Computed values

r²SCAN gives CsRbBa2F6 (Cmcm) a density ρ of 4.73 g/cc and a cohesive energy of 4.65 eV atom⁻¹.

r²SCAN gives cobalt manganese iron nitride (CoMnFe2N4) (I-42m) a net magnetic moment μ of 0.00 Bohr magnetons per atom.

r²SCAN predicts that barium lanthanum copper oxide (BaLa4Cu5O15) (P4/m) has a maximum local magnetic moment of 0.45 μB, a magnetic polarization J of 0.00 T, an abs((N_↑ − N_↓)/(N_↑ + N_↓)) at EF of 0.0 % and an energy by which FM order is favored over the best competing order of -8 meV per magnetic atom.

r2SCAN+rVV10 predicts that SnS2 (Fd-3m) has an E_form of -0.52 eV atom⁻¹. In the lab, SnS2 (hexagonal, P-3m1) shows a formation enthalpy of -153.6 kJ/mol (298.15 K).

Our DFT code (r2SCAN) predicts that Ge, doped with 10^20.63 cm⁻³ Ga, grown at 900 °C (remark: in holes, at the solubility limit) has a log₁₀ of the upper limit on doping in cm⁻³ of 20.94.

Our DFT code (PBEsol) predicts that In2O3: In2O3 with 3 O removed, in charge state +2, structure 3c99d5 has an energy relative to the starting structure of 0.08 eV.

r2SCAN+rVV10 gives the (101) facet of orthorhombic CaZrO3 (Pnma) a surface energy γ of 1.54 J/m².

r²SCAN gives CaY2Cu4 intermetallic (Immm) a net magnetic moment μ of 0.00 Bohr magnetons per atom.

VASP (PBEsol with hybrid band edges) predicts that SnS:Na (N_Na = 10^20.1 cm⁻³, T_growth = 420 °C, anion share = 1) (remark: in holes, at the solubility limit) has a log₁₀ of the upper limit on doping in cm⁻³ of 20.05.

r2SCAN+rVV10 predicts that cesium lanthanum sulfide (CsLaS2) (R-3m) has an atomic volume of 32.3 A^3/atom.

r²SCAN gives the (210) facet of antiperovskite Co3AlC a surface energy γ of 2.39 J/m².

r2SCAN+rVV10 predicts that lithium zinc indium oxide (LiZn2InO4) (I-4) has a density ρ of 5.41 g/cc, an energy relative to competing phases of 61 meV atom⁻¹ and a cohesive energy of 4.15 eV atom⁻¹.

r²SCAN predicts that the (110) facet of lanthanum iridium silicide (LaIrSi3) (I4mm) has a surface energy γ of 1.40 J/m².

r²SCAN gives sodium magnesium hafnium carbide (NaMg2Hf2C) (P-3m1) a net magnetic moment μ of 0.00 Bohr magnetons per atom.

r²SCAN predicts that dysprosium cobalt silicide (DyCoSi3) (I4mm) has an atomic volume of 15.4 A^3/atom.

r2SCAN (on a learned potential's structures, which DFT didn't relax again where its forces were small, with any size correction from that potential's own relaxations) gives B2 CsCl (ion: Cl, by: vacancy, directions: 3) a 3D Cl vacancy migration barrier of 0.38 eV.